{"formula": "MoV2N", "sg": "P4/nmm, tetragonal", "xc": "GGA-PBEsol", "DOS near EF (about ±0.2 eV) [states/eV per atom]": 0.666, "isotropic shear modulus μ (Hill approximation) [GPa]": 103.8, "Young's modulus (Voigt–Reuss–Hill average) [GPa]": 276.1, "single-crystal elastic constant C11 [GPa]": 442.2, "single-crystal elastic constant C12 [GPa]": 212.2, "single-crystal elastic constant C13 [GPa]": 176.7}
{"formula": "MnFePt4Ga2", "sg": "P4/mmm, tetragonal", "xc": "MACE-MPA-0 (machine-learned potential)", "E_form [eV per atom]": -0.48}
{"formula": "Co2Pb5", "sg": "R-3m, rhombohedral", "xc": "GGA-PBEsol", "mean atomic volume [Å^3/atom]": 23.3}
{"formula": "Ta7Cu6", "sg": "R-3m, rhombohedral", "xc": "EAM (force field)", "bulk modulus B [GPa]": 133}
{"formula": "C38H40Cl6N6O2S2", "sg": "P-1", "case": "at 2 GPa", "xc": "rVV10", "calculated VBM–CBM gap [eV]": 0.60}
{"formula": "PdNi2Ag2In", "sg": "P3m1, trigonal", "xc": "SevenNet-l3i5 (machine-learned potential)", "mean atomic volume [Å^3/atom]": 15.7}
{"formula": "BAl3P2As2", "sg": "Cmm2, orthorhombic", "xc": "optB88-vdW", "remark": "doubtful: it includes the strain energy of another functional's geometry", "E_form [eV per atom]": -0.43}
{"formula": "Sr2BiNbO6", "sg": "C2/m", "case": "on the lattice of Ba2BiNbO6", "xc": "GGA-PBEsol", "bulk modulus B [GPa]": 102}
{"formula": "Cs2PoI6", "sg": "Fm-3m, cubic", "xc": "MN15-L", "calculated VBM–CBM gap [eV]": 1.90}
{"formula": "carbon disulfide", "sg": "C2/c, monoclinic", "xc": "r²SCAN+D3(BJ)", "remark": "doubtful", "Poisson's ratio (Voigt–Reuss–Hill average)": 0.270}
{"formula": "PtZn3", "sg": "I4/mmm, tetragonal", "xc": "HSE12", "bulk modulus B [GPa]": 139}
{"formula": "Sr4PdAu3", "sg": "Pmm2, orthorhombic", "case": "+1.5% [001] uniaxial strain, lateral dimensions fixed", "xc": "TM", "remark": "doubtful", "DOS near EF (about ±0.2 eV) [states/eV per atom]": 0.502}